We ran r2SCAN-D4//ωB97X-D3(BJ) on the gas-phase reaction HfCl4 + cyclo[OSiH2OSiH2OSiH2] → Hf(OSiH2OSiH2OSiH2Cl)Cl3 (second reactant: a molecular model of a siloxane ring of three Si; surface modeled: silica) (remark: not checked against measurements; the new group bends back onto the metal, which a surface may not allow) and found that its ΔH_rxn at 298 K is -24.9 kJ/mol.

When the gas-phase reaction GeCl3(NHEt) → GeHCl3 + HN=CHMe is calculated with ωB97M-V//PBE0-D3(BJ) (remark: not checked against measurements), the enthalpy of reaction at 298 K is 110.1 kJ/mol, the ΔG_rxn at 298 K and 1 bar is 63 kJ/mol, the ΔG_rxn at 500 K and 1 bar is 28 kJ/mol and the ΔG_rxn at 700 K and 1 bar is -6 kJ/mol.

When the gas-phase protolysis Cu(iPr-amd) + CH3OH → Cu(CH3O) + HiPr-amd (HiPr-amd: N,N'-diisopropylacetamidine, iPr-amd: N,N'-diisopropylacetamidinate) is calculated with PW6B95-D3(BJ)//ωB97X-D3(BJ) (remark: the same calculation in ωB97M-V missed its lab check on transition metals' reaction enthalpies), the ΔH_rxn at 298 K is 61.0 kJ/mol.

We ran ωB97M-V//ωB97X-D3(BJ) on the gas-phase ligand exchange Ta(CH3)3Cl2 + BH3 → TaH(CH3)3Cl + BH2Cl (remark: not checked against measurements) and found that its ΔH_rxn at 298 K is 80.2 kJ/mol, its ΔG of reaction at 100 °C and 1 bar is 71.4 kJ/mol, its ΔG of reaction at 200 °C and 1 bar is 68.1 kJ/mol, its ΔG of reaction at 300 °C and 1 bar is 64.6 kJ/mol and its ΔG of reaction at 400 °C and 1 bar is 61.0 kJ/mol.

When the silylation channel of the gas-phase Sn(CH3)4 + SiH4 reaction leading to Sn(SiH3)(CH3)3 + CH4 is calculated with PBE0-D3(BJ)//ωB97X-D3(BJ) (remark: not checked against measurements), the ΔH_rxn at 298 K is -49.2 kJ/mol.

We ran ωB97M-V//PBE0-D3(BJ) on the gas-phase reaction Al(CH3)2Cp → AlCp + C2H6 (remark: not checked against measurements) and found that its enthalpy of reaction at 298 K is 48.2 kJ/mol.

We ran PBE0-D3(BJ) on the gas-phase reaction Sn(acac)2 + H2O → Sn(OH)(acac) + Hacac (acac: acetylacetonato) (remark: not checked against measurements) and found that its enthalpy of reaction at 298 K is 33.7 kJ/mol and its molar reaction entropy Δ_rS_m at 298 K and 1 bar is 52 J/(mol K).

We ran CCSD(T)//ωB97X-D3(BJ) on the gas-phase ligand exchange InCl3 + SiH2Cl2 → InHCl2 + SiHCl3 (remark: not checked against measurements) and found that its ΔH_rxn at 298 K is -0.7 kJ/mol.

When the gas-phase reaction SiH3(NsBu2) + NH3 → SiH3(NH2) + HNsBu2 is calculated with ωB97M-V//PBE0-D3(BJ) (remark: not checked against measurements), the enthalpy of reaction at 298 K is -4.1 kJ/mol, the ΔG_rxn at 298 K and 1 bar is -13 kJ/mol, the ΔG_rxn at 500 K and 1 bar is -20 kJ/mol and the ΔG_rxn at 700 K and 1 bar is -27 kJ/mol.

We ran ωB97M(2)//PBE0-D3(BJ) on the gas-phase reaction Al(hfac)(CH3)2 → Al(CH3)2 + hfac (hfac: hexafluoroacetylacetonate) (remark: not checked against measurements) and found that its enthalpy of reaction at 298 K is 585.0 kJ/mol.

When the gas-phase ligand exchange WF6 + SiH2Cl2 → WClF5 + SiH2ClF is calculated with PW6B95-D3(BJ)//ωB97X-D3(BJ) (remark: not checked against measurements), the ΔH_rxn at 298 K is -9.5 kJ/mol.

We ran r2SCAN-D4//PBE0-D3(BJ) on the gas-phase reaction Si(NHEt)(NMe2)3 → SiH(NMe2)3 + HN=CHMe (remark: not checked against measurements) and found that its enthalpy of reaction at 298 K is 159.1 kJ/mol.